PBE+D3(BJ) predicts that a two-dimensional (2D) nanosheet of CdI2-type hafnium disulfide (2 layers) has a VBM depth below vacuum of 6.33 eV.

HSE06 gives CdSeTeZn (space group R3m) a calculated band gap of 1.09 eV.

r2SCAN predicts that the (100) surface of MnP-type CrP (space group Pnma) (7.9 Å film) (remark: doubtful) has an electron work function of 4.96 eV.

PBE gives the (11-20) surface of BeGeAs2 (space group P3m1) (5.7 Å film) (remark: doubtful) a D(E) averaged from about 0.2 eV below to about 0.2 eV above E$_F$ of 0.141 states/eV per atom.